Calculated properties

Task: estimate the DFT-HSE06 result for a two-dimensional (2D) nanosheet of CaMgP₂Se₆.
Answer: EA 3.72 eV

Q: What does vdW-DF3-opt1 give for the (001) facet of CuBiO₃ [P2₁/c, No. 14] (film 16.7 angstroms in thickness)?
A: The EA is 5.07 eV.

Q: What does WC give for the (110) surface of Pb3Sn2S3Se2 [I4mm] (11.8 Å film)?
A: The EA is 3.25 eV.

Task: estimate the DFT-PBEsol result for the (010) facet of Ag₂Cr₂SnS₆ [C2/m, No. 12] (film 10.7 angstroms in thickness).
Answer: EA 4.96 eV

Task: estimate the HISS result for the (11-20) facet of KInSbH [R3m, No. 160] (film 9.1 angstroms in thickness).
Answer: EA 2.63 eV

Q: What does DFT-HSE06 give for the (100) facet of K₂NaNbO₄ [I-4, No. 82] (film 11.4 angstroms in thickness)?
A: The EA is 1.26 eV.

Q: What does TM give for the (110) surface of PbSnSTe [P21/m] (11.0 Å film)?
A: The EA is 3.46 eV.

Task: estimate the rVV10 result for a two-dimensional (2D) nanosheet of MgPb₂I₆ [C2/m, No. 12] (1L).
Answer: EA 3.69 eV